Simulation summary

BaMgO2 (space group P3_121, No. 152) | PBEsol | energy relative to the P4/nmm structure: 24.50 meV/atom
InBi (space group F-43m) | HSE12s (remark: doubtful: it includes the strain energy of another functional's geometry) | energy relative to the P4/nmm structure: -55.23 meV/atom
FLuSe (space group P-6m2, No. 187) | PBEsol | energy relative to the P4/nmm structure: 14.71 meV/atom
GeTaV (space group P-62m, No. 189) | HSE12s (remark: doubtful: it includes the strain energy of another functional's geometry) | energy relative to the P4/nmm structure: -106.1 meV/atom
AlW (space group Fd-3m, No. 227) | PET-OMAD-S (machine-learned potential) | energy relative to the P4/nmm structure: 104.4 meV/atom
BaN2Zr (space group I-42d, No. 122) | HSE06 (remark: doubtful: it includes the strain energy of another functional's geometry) | energy relative to the P4/nmm structure: 83.48 meV/atom
Ag2Ti (space group P6/mmm, No. 191) | PBEsol+SOC (remark: doubtful: it includes the strain energy of another functional's geometry) | energy relative to the P4/nmm structure: 84.50 meV/atom
TiVGe (space group P-62m) | LDA (remark: doubtful: it includes the strain energy of another functional's geometry) | energy relative to the P4/nmm structure: 125.6 meV/atom
V2Pd (space group Fd-3m) | LDA (remark: doubtful: it includes the strain energy of another functional's geometry) | energy relative to the P4/nmm structure: 77.76 meV/atom
ZrTaSi (space group I4/mmm) | HSE06 (remark: doubtful: it includes the strain energy of another functional's geometry) | energy relative to the P4/nmm structure: -1.37 meV/atom
HfSiTa (space group Ima2, No. 46) | HSE12 (remark: doubtful: it includes the strain energy of another functional's geometry) | energy relative to the P4/nmm structure: 17.17 meV/atom